When Ti4SbAs2P (space group P-3m1) is calculated with r2SCAN meta-GGA, the elastic tensor component C11 is 173 GPa, the elastic tensor component C12 is 62.2 GPa, the elastic tensor component C13 is 89.7 GPa, the elastic tensor component C33 is 179 GPa, the elastic tensor component C44 is 104 GPa and the elastic tensor component C14 is -6.2 GPa.
We ran r2SCAN meta-GGA on AuBaCu₅P₂ (space group P4/mmm) and found that its elastic tensor component C11 is 153 GPa, its elastic tensor component C12 is 13.2 GPa, its elastic tensor component C13 is 69.2 GPa, its elastic tensor component C33 is 108 GPa, its elastic tensor component C44 is 37.0 GPa and its elastic tensor component C66 is 9.5 GPa.
When CuO₉P₂Zn₃ (space group C2/m) is calculated with r2SCAN meta-GGA (remark: elastically unstable), the elastic tensor component C46 is -40.3 GPa.
When AuCaCoP (space group P4/nmm) is calculated with r2SCAN meta-GGA, the elastic tensor component C11 is 178 GPa, the elastic tensor component C12 is 62.9 GPa, the elastic tensor component C13 is 54.4 GPa, the elastic tensor component C33 is 106 GPa, the elastic tensor component C44 is 19.6 GPa and the elastic tensor component C66 is 79.5 GPa.
When C₁₁H₁₃CuN₅O₄ (space group P1̄) is calculated with r2SCAN+rVV10, the elastic tensor component C11 is 51.9 GPa, the elastic tensor component C12 is 13.8 GPa, the elastic tensor component C13 is 14.9 GPa, the elastic tensor component C22 is 28.7 GPa, the elastic tensor component C23 is 16.3 GPa and the elastic tensor component C33 is 21.7 GPa.
When Ba6AsSe3S2 (space group C2/m) is calculated with r2SCAN+rVV10, the elastic tensor component C44 is 22.7 GPa, the elastic tensor component C55 is 23.0 GPa, the elastic tensor component C66 is 24.1 GPa, the elastic tensor component C15 is -8.4 GPa, the elastic tensor component C25 is 10.8 GPa and the elastic tensor component C35 is -0.5 GPa.
When MgS₃Y₂ (space group P3̄m1) is calculated with r2SCAN meta-GGA, the elastic tensor component C11 is 143 GPa, the elastic tensor component C12 is 49.1 GPa, the elastic tensor component C13 is 67.2 GPa, the elastic tensor component C33 is 140 GPa, the elastic tensor component C44 is 62.4 GPa and the elastic tensor component C14 is 13.9 GPa.
When Mn2NiGe (space group P4/mmm) is calculated with r2SCAN meta-GGA, the elastic tensor component C11 is 172 GPa, the elastic tensor component C12 is 71.7 GPa, the elastic tensor component C13 is 87.2 GPa, the elastic tensor component C33 is 208 GPa, the elastic tensor component C44 is 94.1 GPa and the elastic tensor component C66 is 79.2 GPa.
When Ni4CuSi (space group C2/m) is calculated with r2SCAN meta-GGA, the elastic tensor component C46 is -23.7 GPa.
We ran r2SCAN meta-GGA on AlHf₂Ru₃ (space group P4/mmm) and found that its elastic tensor component C11 is 393 GPa, its elastic tensor component C12 is 115 GPa, its elastic tensor component C13 is 121 GPa, its elastic tensor component C33 is 406 GPa, its elastic tensor component C44 is 77.7 GPa and its elastic tensor component C66 is 97.7 GPa.
We ran r2SCAN meta-GGA on Ga₂Rh₃V (space group P4/mmm) and found that its elastic tensor component C11 is 368 GPa, its elastic tensor component C12 is 96.6 GPa, its elastic tensor component C13 is 180 GPa, its elastic tensor component C33 is 298 GPa, its elastic tensor component C44 is 116 GPa and its elastic tensor component C66 is 83.8 GPa.
We ran r2SCAN meta-GGA on Sr2N2F (space group C2/c) and found that its elastic tensor component C46 is 0.0 GPa.
We ran r2SCAN meta-GGA on RuAs3 (space group P-1) and found that its elastic tensor component C45 is 5.1 GPa, its elastic tensor component C46 is -2.6 GPa and its elastic tensor component C56 is -1.3 GPa.
We ran r2SCAN+U on Fe₄MgNiO₈ (space group R3m) and found that its elastic tensor component C11 is 303 GPa, its elastic tensor component C12 is 134 GPa, its elastic tensor component C13 is 122 GPa, its elastic tensor component C33 is 291 GPa, its elastic tensor component C44 is 62.3 GPa and its elastic tensor component C14 is 17.9 GPa.
When Cu₅O₁₀P₂ (space group P1̄) is calculated with r2SCAN meta-GGA, the elastic tensor component C11 is 94.8 GPa, the elastic tensor component C12 is 62.1 GPa, the elastic tensor component C13 is 57.0 GPa, the elastic tensor component C22 is 205 GPa, the elastic tensor component C23 is 77.7 GPa and the elastic tensor component C33 is 165 GPa.
We ran r2SCAN+rVV10 on AsS2 (space group C2) and found that its elastic tensor component C44 is 4.0 GPa, its elastic tensor component C55 is 4.9 GPa, its elastic tensor component C66 is 20.2 GPa, its elastic tensor component C15 is 0.8 GPa, its elastic tensor component C25 is -0.4 GPa and its elastic tensor component C35 is -0.9 GPa.